Computed values

Calculations on an O vacancy near the interface of amorphous HfO2 on monolayer MoS2 (1.1 Å into the amorphous HfO2 from interface 1, at a site bonded to 2 Hf) with HSE06+D3(BJ) (remark: one site in one model; one charge is only metastable; the defect moves or rebonds away from this site; not converged with the cell's size; a lower structure may be missing; this method missed its lab check) yield an Et − EV (+2/0, ML MoS2) of 3.26 eV, a transition level below conduction band of monolayer MoS2 (+2/0) of -1.14 eV, a (+2/0) charge transition level above the VBM of amorphous HfO2 of 4.09 eV and a CTL (+2/0) depth below the a-HfO2 CBM of 1.47 eV.
Calculations on a near-interface O dangling bond bonded to two Al for a-Al2O3 on 1L-MoS2 (depth in a-Al2O3 = 2.1 Å, relative to interface 2) with TASK (remark: one site in one model; one charge is only metastable; the same calculation in HSE06 missed its lab check) yield an Et − EV (0/-1, ML MoS2) of -0.31 eV.